Computed values

an K atom dissolved interstitially in amorphous Si4O5N2 (+1 charge state, average over supercells) was studied in DD-PBE0 on r2SCAN geometries (remark: not checked against measurements; a learned potential made the glass), where its ΔE‡ for 10 Å migration from the lowest-energy site equals 1.90 eV.